Calculated properties

Q: What does ωB97M-V//ωB97X-D3(BJ) give for gaseous Ti(NMe2)4 (name: tetrakis(dimethylamido)titanium (TDMAT))?
A: The proportion of N 2p character in the vertically ionised molecular orbital is 74 %, the proportion of H 1s character in the vertically ionised molecular orbital is 17 %, the proportion of Ti 3d character in the vertically ionised molecular orbital is 4 % and the hole-orbital RMS radius (vertical ionisation) is 2.2 Å.

Q: What does ωB97M-V//ωB97X-D3(BJ) give for gaseous NHBr (name: bromohydridonitrogen)?
A: The proportion of N 2p character in the vertically ionised molecular orbital is 64 %, the proportion of Br 4p character in the vertically ionised molecular orbital is 36 % and the hole-orbital RMS radius (vertical ionisation) is 1.4 Å.

Task: estimate the ωB97M-V//ωB97X-D3(BJ) result for gaseous AsCl2(NEtMe) (name: dichloro(ethylmethylamino)arsine).
Answer: proportion of N 2p character in the vertically ionised molecular orbital 66 %, proportion of H 1s character in the vertically ionised molecular orbital 13 %, proportion of Cl 3p character in the vertically ionised molecular orbital 9 %, proportion of C 2p character in the vertically ionised molecular orbital 6 % and hole-orbital RMS radius (vertical ionisation) 1.7 Å

Task: estimate the ωB97M-V//ωB97X-D3(BJ) result for gaseous Si(NH2)(OMe)3 (name: aminotrimethoxysilane).
Answer: proportion of N 2p character in the vertically ionised molecular orbital 67 %, proportion of O 2p character in the vertically ionised molecular orbital 26 % and hole-orbital RMS radius (vertical ionisation) 1.7 Å

Q: What does ωB97M-V//ωB97X-D3(BJ) give for gaseous SiMe3(NEtMe) (name: (ethylmethylamino)trimethylsilane)?
A: The proportion of N 2p character in the vertically ionised molecular orbital is 68 %, the proportion of C 2p character in the vertically ionised molecular orbital is 15 %, the proportion of H 1s character in the vertically ionised molecular orbital is 12 % and the hole-orbital RMS radius (vertical ionisation) is 1.7 Å.

Task: estimate the ωB97M-V//ωB97X-D3(BJ) result for gaseous BMe2(NHMe) (name: dimethyl(methylamino)borane).
Answer: proportion of N 2p character in the vertically ionised molecular orbital 68 %, proportion of H 1s character in the vertically ionised molecular orbital 14 %, proportion of B 2p character in the vertically ionised molecular orbital 9 %, proportion of C 2p character in the vertically ionised molecular orbital 7 % and hole-orbital RMS radius (vertical ionisation) 1.5 Å

Task: estimate the ωB97M-V//ωB97X-D3(BJ) result for gaseous SnMe3(NHMe) (name: trimethyl(methylamido)tin).
Answer: proportion of N 2p character in the vertically ionised molecular orbital 75 %, proportion of C 2p character in the vertically ionised molecular orbital 10 %, proportion of H 1s character in the vertically ionised molecular orbital 10 % and hole-orbital RMS radius (vertical ionisation) 1.6 Å

Q: What does ωB97M-V//ωB97X-D3(BJ) give for gaseous ZnH(NiPr2) (name: (diisopropylamido)hydridozinc)?
A: The proportion of N 2p character in the vertically ionised molecular orbital is 76 %, the proportion of C 2p character in the vertically ionised molecular orbital is 10 %, the proportion of H 1s character in the vertically ionised molecular orbital is 8 %, the portion of the vertically ionised orbital falling outside the shells occupied in the free atoms is 4 % and the hole-orbital RMS radius (vertical ionisation) is 1.6 Å.

Q: What does ωB97M-V//ωB97X-D3(BJ) give for gaseous ZnEt(NHMe) (name: ethyl(methylamido)zinc)?
A: The proportion of N 2p character in the vertically ionised molecular orbital is 83 %, the proportion of H 1s character in the vertically ionised molecular orbital is 10 % and the hole-orbital RMS radius (vertical ionisation) is 1.4 Å.

Q: What does ωB97M-V//ωB97X-D3(BJ) give for gaseous ZnEt(NEt2) (name: (diethylamido)(ethyl)zinc)?
A: The proportion of N 2p character in the vertically ionised molecular orbital is 75 %, the proportion of H 1s character in the vertically ionised molecular orbital is 18 % and the hole-orbital RMS radius (vertical ionisation) is 1.5 Å.

Task: estimate the ωB97M-V//ωB97X-D3(BJ) result for gaseous Hf(NHMe)4 (name: tetrakis(methylamido)hafnium).
Answer: proportion of N 2p character in the vertically ionised molecular orbital 80 %, proportion of H 1s character in the vertically ionised molecular orbital 10 %, proportion of Hf 5d character in the vertically ionised molecular orbital 6 % and hole-orbital RMS radius (vertical ionisation) 1.9 Å

Q: What does ωB97M-V//ωB97X-D3(BJ) give for gaseous GaMe2(NH2) (name: amidodimethylgallium)?
A: The proportion of N 2p character in the vertically ionised molecular orbital is 91 %, the proportion of Ga 4p character in the vertically ionised molecular orbital is 7 % and the hole-orbital RMS radius (vertical ionisation) is 1.2 Å.

Q: What does ωB97M-V//ωB97X-D3(BJ) give for gaseous MeNHNH2 (name: methylhydrazine)?
A: The proportion of N 2p character in the vertically ionised molecular orbital is 76 %, the proportion of H 1s character in the vertically ionised molecular orbital is 16 %, the proportion of N 2s character in the vertically ionised molecular orbital is 5 % and the hole-orbital RMS radius (vertical ionisation) is 1.4 Å.

Q: What does ωB97M-V//ωB97X-D3(BJ) give for gaseous AlCl(NMe2)2 (name: chlorobis(dimethylamido)aluminium)?
A: The proportion of N 2p character in the vertically ionised molecular orbital is 76 %, the proportion of H 1s character in the vertically ionised molecular orbital is 18 % and the hole-orbital RMS radius (vertical ionisation) is 2.3 Å.

Task: estimate the ωB97M-V//ωB97X-D3(BJ) result for gaseous ScCl2(NEtMe) (name: dichloro(ethylmethylamido)scandium).
Answer: proportion of N 2p character in the vertically ionised molecular orbital 65 %, proportion of H 1s character in the vertically ionised molecular orbital 13 %, proportion of Sc 3d character in the vertically ionised molecular orbital 10 %, proportion of C 2p character in the vertically ionised molecular orbital 7 %, portion of the vertically ionised orbital falling outside the shells occupied in the free atoms 4 % and hole-orbital RMS radius (vertical ionisation) 1.6 Å

Q: What does ωB97M-V//ωB97X-D3(BJ) give for gaseous tmeda (name: tetramethylethylenediamine)?
A: The proportion of N 2p character in the vertically ionised molecular orbital is 69 %, the proportion of H 1s character in the vertically ionised molecular orbital is 22 %, the proportion of C 2p character in the vertically ionised molecular orbital is 4 %, the proportion of N 2s character in the vertically ionised molecular orbital is 4 % and the hole-orbital RMS radius (vertical ionisation) is 2.2 Å.